DFT results

Measurements on RuAl2 (Fddd) at ambient pressure find a density of 6.206 g/cm³ (X-ray).
Task: estimate the DFT-PBEsol result for RuAl2 (space group I4/mmm) (at a pressure of 5 GPa).
Answer: lattice parameter a 3.100 Å, lattice parameter c 8.354 Å, calculated density 6.414 g/cm³, mean nearest-neighbour (NN) spacing 2.566 Å, shortest bond length from Al to its first coordination sphere 2.566 Å and largest Al–ligand distance in the first coordination shell 3.100 Å

Q: What does DFT-r2SCAN give for MoReS2Te2 (space group Imm2) (+1.2% (001) biaxial strain)?
A: The lattice parameter a is 7.108 Å, the cell parameter along the b axis is 7.435 Å, the lattice parameter c is 10.17 Å, the calculated density is 7.433 g/cm³, the mean nearest-neighbour (NN) spacing is 2.497 Å and the shortest bond length from Re to its first coordination sphere is 2.343 Å.

Task: estimate the DFT-PBEsol result for MgZnO2 (space group R3m) (at a pressure of 8 GPa).
Answer: lattice parameter a 3.175 Å, lattice parameter c 30.94 Å, calculated density 4.488 g/cm³, mean nearest-neighbour (NN) spacing 1.937 Å, shortest bond length from O to its first coordination sphere 1.930 Å and largest O–ligand distance in the first coordination shell 1.947 Å

Task: estimate the DFT-PBEsol result for ZrW3TiC5 (space group R3m) (at a pressure of 3 GPa).
Answer: lattice parameter a 3.103 Å, lattice parameter c 37.86 Å, calculated density 11.85 g/cm³, mean nearest-neighbour (NN) spacing 2.170 Å, shortest bond length from W to its first coordination sphere 2.155 Å and largest W–ligand distance in the first coordination shell 2.188 Å

Task: estimate the DFT-PBEsol result for SnPbSeTe (space group P4/mmm) (-1.5% [001] uniaxial strain).
Answer: lattice parameter a 4.387 Å, lattice parameter c 6.138 Å, calculated density 7.486 g/cm³, mean nearest-neighbour (NN) spacing 3.069 Å, shortest bond length from Pb to its first coordination sphere 3.069 Å and largest Pb–ligand distance in the first coordination shell 3.102 Å

Task: estimate the DFT-PBE result for HfZr3O8 (space group C222).
Answer: lattice parameter a 5.697 Å, cell parameter along the b axis 10.73 Å, lattice parameter c 5.697 Å, calculated density 5.532 g/cm³ and mean nearest-neighbour (NN) spacing 2.079 Å

Q: What does DFT-PBEsol give for Ca2Mg2OF6 (space group Pmmn) (+1% biaxial strain in the (001) plane)?
A: The lattice parameter a is 7.090 Å, the cell parameter along the b axis is 7.515 Å, the lattice parameter c is 5.162 Å, the calculated density is 3.125 g/cm³, the mean nearest-neighbour (NN) spacing is 2.085 Å and the shortest bond length from O to its first coordination sphere is 2.007 Å.

Task: estimate the rev-vdW-DF2 result for WCrP2Cl2 (space group P-6m2) (at a pressure of 1.5 GPa).
Answer: lattice parameter a 2.950 Å, lattice parameter c 12.65 Å, calculated density 6.421 g/cm³, mean nearest-neighbour (NN) spacing 2.436 Å, shortest bond length from Cl to its first coordination sphere 2.521 Å and largest Cl–ligand distance in the first coordination shell 2.521 Å